{"compound": "clean W(110) vs. a-Si3N4, σ(NH2) = 4.3 nm⁻², σ(NH) = 4.3 nm⁻²", "system": "initial uptake of Mo(CO)6 after the inhibitor trichloro(propyl)silane (100 Pa; a full layer wherever it stays), p_precursor = 10 Pa", "method": "transition-state theory on rev-vdW-DF2//r²SCAN+rVV10 (no better than guessing on published processes)", "remark": "this method missed its lab check on sticking probabilities; first steps on ideal surfaces, not a film's selectivity; one patch of a glass that a learned potential made; the slab has a lower form; this approach missed its lab check on selectivity; uptake on Si3N4 may be too low; uptake on W(110) is rough", "log10 of the uptake rate ratio of W(110) to Si3N4 at 150 °C": 29.2, "log10 of the uptake rate ratio of W(110) to Si3N4 at 250 °C": 24.4}